Q: What does rev-vdW-DF2 give for the reaction Ti(N(CH3)2)2(HCl)(NH)Cl* → Ti(N(CH3)2)2(NH)Cl* + HCl* on N/Ti-terminated TiN(100) (remark: this method missed its lab check; freeing the products takes more than this barrier; only an estimate, as no saddle converged; a reactant or product has no intact minimum)?
A: The transition-state energy relative to the adsorbed reactant is 0.19 eV.